DFT results

* monoclinic HfO2 in P21/c, Mn on Hf's site, net spin 4 μB at charge -1 and 5 μB at charge -2: HISS (remark: the host also self-traps holes; such values missed their lab check) vertical emission energy if radiative (hole capture at charge -2) 1.67 eV, vertical photoionization energy (hole release from charge -1) 4.97 eV
* a parallel bilayer of SnS2 on GaSe sliding from AbbA BcA to AbbA CaB stacking, sites lettered from the bottom, anions in capitals, strained to a common lattice: LDA (remark: not checked against measurements; the LDA lacks long-range dispersion) interlayer binding energy (in AbbA BcA stacking) 10.26 meV/Å²
* Li2PtIn in F-43m: r2SCAN+SOC (remark: not checked against measurements) product ρλ of resistivity and mean free path (constant mean free path) 9.71 ×10⁻¹⁶ Ω m²
* GaAs, vacancy-Y pair (V_Ga–Y_Ga), at the energy minimum of the migration path: DD-r2SCAN (remark: the same calculation in r2SCAN missed its lab check) relaxation volume (charge -3, Fermi level at the valence band top) 3.0 Å³, relaxation volume (charge -3, Fermi level at the conduction band bottom) -51.8 Å³
* reaction CH₃C(CH₂)OH* + O* → CH₃C(CH)OH* + OH* on the Ru(0001) surface: r2SCAN+rVV10//rev-vdW-DF2 (remark: not checked against measurements) reaction energy (each species adsorbed separately) 0.35 eV
* otherwise unpassivated Si(001)-(2×1), reaction CH3* → CH2* + H* (decomposition of an adsorbed fragment; the group's H moves to a surface Si atom that is two bonds from its site, and its C atom bonds to a surface Si atom that is bonded to its site) at the two atoms of one dimer (Si-CH3 and Si-H), 2.36 nm² supercell: RPBE//r2SCAN+rVV10 (remark: not checked against measurements; a bare dimer is flat rather than buckled in some state; a state with two lone dangling bonds may have a lower, spin-polarized form) reaction energy 0.70 eV
* one potassium atom on an unsupported, defect-free monolayer of InSe: rev-vdW-DF2 on r2SCAN+rVV10 geometries (remark: the same calculation in r2SCAN+rVV10 missed its lab check; may not be converged) binding energy (at its deepest site, against the free atom, positive if bound) 1.72 eV, energy relative to the free atom (at the transition state for passing through) 1.01 eV
* InF₃(s) in R-3c, etch reaction InF3(s) + 3 HCl(g) → InCl3(g) + 3 HF(g): ωB97M-V//r2SCAN+rVV10 (remark: only r2SCAN+rVV10 has a lab check's verdict) overall reaction energy per atom removed 1.59 eV
* tetragonal (P42/nmc) ZrO2 with Y on 6.25% of the cation sites and compensating vacancies on 1.56% of the O sites, clamped to the polar phase's (001) plane at 0% biaxial strain, in its own lowest orientation, one quasi-random Zr30Y2O63 cell: PBEsol (remark: the same calculation in r2SCAN+rVV10 missed its lab check) mean static permittivity (at fixed strain) 49.4, static permittivity normal to the film (at fixed strain, with its fourfold axis in the film's plane) 64.3, lowest principal static permittivity (at fixed strain) 21.4, middle principal static permittivity (at fixed strain) 58.2, highest principal static permittivity (at fixed strain) 68.6
* Al in #225, O hopping between interstitial positions: r2SCAN+rVV10 + harmonic transition-state theory on rescaled r2SCAN geometries and vibrations (remark: the same calculation in r2SCAN missed its lab check on diffusivities) log10 of the diffusivity in m²/s (100 °C) -23.0, log10 of the diffusivity in m²/s (400 °C) -15.4, log10 of the diffusivity in m²/s (800 °C) -11.9, activation energy of diffusion (Arrhenius slope at 400 °C) 1.27 eV, log10 of the diffusion prefactor D0 in m²/s (400 °C) -5.9
* polar orthorhombic (Pca21) ZrO2 with La on 6.25% of the cation sites and H on 3.12% of the anion sites, stress-free, one quasi-random Zr30La2O62H2 cell, single domain, axis 1 the long one and 3 along the polarization as counted from fluorite: r2SCAN+rVV10 (remark: not checked against measurements) piezoelectric constant e33 -1.67 C/m², piezoelectric constant e31 -1.68 C/m², piezoelectric constant e32 -1.81 C/m², piezoelectric constant e15 -0.26 C/m², piezoelectric constant e24 0.64 C/m²
* bixbyite In2O3 in Ia-3, Sn on In's site next to interstitial F, charge 0, on the In site with 6 O at 2.18 Å, atom: O with 1 Sn at 2.07 Å and 3 In at 2.16 to 2.28 Å, 2.1 Å from the defect: HSE06 ΔSCF on r2SCAN geometries (remark: such values missed their lab check) core-level O 1s binding-energy shift (relative to the perfect crystal) 0.52 eV
* clean Ge(001)-2×1, reaction SiH2Cl2(g) → SiHCl2* + H* (dissociative adsorption; SiHCl2 goes to the P atom and H to the Ge atom) at the two atoms of one dimer (bare Ge and bare P), 2.56 nm² cell: r2SCAN+rVV10 zero-point correction to the activation barrier (from the adsorbed state) -0.03 eV, zero-point correction to the transition-state energy (relative to the separated reactants) -0.02 eV, zero-point correction to the adsorption energy before reaction 0.01 eV, zero-point correction to the reaction energy (from the separated reactants to the product) 0.01 eV
* beta-Si₃N₄, interstitial Al atom (Alᵢ), at the energy minimum of the migration path: HSE06 (remark: not checked against measurements) relaxation volume (charge +3, Fermi level at the valence band top) 0.9 Å³, relaxation volume (charge +3, Fermi level at the conduction band bottom) 7.5 Å³
* amorphous phase of In-Ga-Zn-O with 2:1:1 cation stoichiometry, Zn atom (bonded to 4 O at 1.87 to 2.12 Å), defect-free, melt-quenched sample 7: LAK on r2SCAN geometries (remark: such values missed their lab check; a learned potential made the glass) quadrupole coupling C_Q of ⁶⁷Zn -32.2 MHz
* (101) surface of α-cristobalite SiO₂ with a single-silanol density of 4.9 nm⁻², C atom (in C2F4; bonded to 2 F and C, and to O of the surface) of reacted C2F4 (turned into C2HF4O (with OH from the slab, on Si)), adsorbed at a surface density of 0.61 × 10¹⁴ per cm²: PBEsol ΔSCF on r2SCAN+rVV10 geometries (remark: not checked against measurements; other products may be lower) core-level C 1s binding-energy shift (relative to C bonded to 2 F and C in gaseous C2F4) 0.55 eV
* 3R-MoS2 in R3m, La on Mo's site: DD-RSH-CAM distance from the La atom to its nearest neighbour, S (charge 0) 2.69 Å, displacement of the La atom from the lattice site (charge 0) 0.30 Å, distance from the La atom to its nearest neighbour, S (charge -1) 2.69 Å, displacement of the La atom from the lattice site (charge -1) 0.01 Å, distance from the La atom to its nearest neighbour, S (charge -2) 2.69 Å, displacement of the La atom from the lattice site (charge -2) 0.03 Å
* Ag_3 on unpassivated Ge(100) p(2×2) (buckled-dimer reconstruction), most favorable stacked or standing-up configuration: r2SCAN+rVV10 (remark: may include a change of the surface itself; an atom lies within the surface) shortest Ag-Ag distance within the cluster 2.69 Å, shortest distance to a surface Ge atom 2.50 Å, net Bader charge on the cluster 0.16 e, net Hirshfeld spin moment on the cluster 0.0 μB, adhesion energy against the free cluster frozen in this shape (positive if bound) 4.22 eV
* MnP-type RhSi(010) with 15.6 O atoms per nm², deposited at random and annealed, mean of 2 samples, 142 Å² surface cell: r2SCAN mean Rh-O bond length between added atoms and the substrate 2.13 Å, mean Si-O bond length between added atoms and the substrate 1.65 Å
* the gas-phase reaction Se(vinyl)2 → Se(vinyl) + vinyl: PBE0-D3(BJ) (remark: not checked against measurements) bond dissociation enthalpy at 298 K 297.6 kJ/mol, reaction entropy at 298 K and 1 bar 172 J/(mol K)
* β-Ga₂O₃(010) slab in vacuum (10 cation layers, bulk space group C2/m), 3 adsorbed HCl per face per 69 Å² surface unit cell, indices based on a 12.2 × 3.0 × 5.8 Å unit cell: r2SCAN+rVV10 (remark: not checked against measurements; sensitive to the arrangement of H) mean cation Bader charge in cation layer 7 (counted from the face with the higher vacuum level) 1.96 e, mean cation Bader charge in cation layer 8 (counted from the face with the higher vacuum level) 1.96 e, mean cation Bader charge in cation layer 9 (counted from the face with the higher vacuum level) 1.96 e, mean cation Bader charge in cation layer 10 (counted from the face with the higher vacuum level) 1.87 e
* gas-phase reaction [ZnCl(OEt)]2 → 2 ZnCl(OEt): a collision-limit estimate on r2SCAN-D4//PBE0-D3(BJ) (remark: not checked against measurements) log10 of an upper bound on the high-pressure rate constant in s⁻¹ (200 °C) -0.7, log10 of an upper bound on the high-pressure rate constant in s⁻¹ (300 °C) 2.9, log10 of an upper bound on the high-pressure rate constant in s⁻¹ (400 °C) 5.4
* Ag in Fm-3m, Cu-In pair (Cu on Ag's site and In on Ag's site), 108-site supercell, 2.87 Å apart, on lattice sites 2.90 Å apart, sharing 4 host neighbours: RPBE on rescaled r2SCAN geometries (remark: the same calculation in r2SCAN missed its lab check on indium's pairs in Cu and Ag) binding energy (positive if they attract) 0.021 eV
* N_Ir in Ir(100) (site depth 3.8 Å), N moves off-site on relaxation: rev-vdW-DF2 (remark: the real surface reconstructs, unlike this one) height of N above the clean surface's top atoms -3.17 Å, displacement of N from the lattice site 1.04 Å, distance from N to the nearest Ir 1.99 Å, Bader charge of N -0.69 e, largest displacement of a host atom 0.06 Å